| formula | theory | energy relative to the R3m structure [meV/atom] |
|---|---|---|
| 3C-silicon carbide | PBEsol | 0.90 |